Computed values

HISS predicts that oxygen vacancy near the Al2O3/Ge(001) interface (0.4 Å into the amorphous Al2O3 from interface 1, the upper (001) face of Ge against Al2O3, at a site bonded to 1 Al + 2 Ge) (remark: one site in one model; a metastable level in HSE06; includes a wider rearrangement of the stack; the carrier is trapped on other atoms nearby; its rebonding leaves an atom further out short of a bond; the same calculation in HSE06 missed its lab check) has a trap energy ET − EV for the -1/-2 transition, referenced to the Ge valence band of 0.79 eV.